Simulation summary

| Formula | Functional | Nearest-neighbor Au distance at the lowest-energy site [angstrom] | zad − z_top(clean) at the lowest-energy site [angstrom] | q_Bader at the most stable adsorption site [e] | Size of the adatom's Hirshfeld spin moment at its lowest-energy binding site [μ_B] |
|---|---|---|---|---|---|
| isolated Sn adatom on Au(100) | r2SCAN+rVV10 | 2.72 | 1.69 | 0.71 | 0.00 |